Computed values

RPBE predicts that W self-diffusion along the Σ11 (332)[1-10] symmetric tilt grain boundary in bcc W (remark: the same calculation in r2SCAN missed its lab check) has a vacancy formation energy of W of 1.92 eV and an E^f_SIA (W) of 2.70 eV.
r2SCAN predicts that W self-diffusion along the coincidence interface of W(110) with Al-terminated α-Al2O3(0001) (11:4 surface unit cells, twist angle 7.1°, in-plane strain in Al2O3 of 3% and -3.4%) (remark: this method missed its lab check; an idealized interface; the cell's two interfaces act on each other across the thin layer) has a vacancy formation energy of W of 1.46 eV.